Computed values

| Crystal | Case | Theory | Remark | Quadrupole coupling constant C_Q of ¹¹⁵In [MHz] | Electric field gradient asymmetry parameter |
|---|---|---|---|---|---|
| non-crystalline InGaZnO₄ formed by cooling at 3 kelvin per picosecond | In atom (with a share of the trapped electrons; neighbours O at 2.13, 2.15, 2.18 and 2.53 Å; nearest metal In at 2.82 Å; 3.31 Å from the defect) at interstitial H (charge -1; as a hydroxyl; nearest metals In at 2.3 Å, Ga at 2.5 Å, In at 2.5 Å, Ga at 2.8 Å and Zn at 3.0 Å) | HSE06 on r2SCAN geometries | such values missed their lab check, which had only other elements; a learned potential made the glass; metals trap two of the electrons, and in HSE06 such forms are almost never as stable as charge +1 | 397 | 0.40 |